{"compound": "SnPbGe2F8", "space_group": "P1", "method": "rVV10", "remark": "doubtful: the cell and its end members may not have kept one structure", "mixing energy relative to SnGeF4 and PbGeF4 in the P21 structure [meV/atom]": 1.368}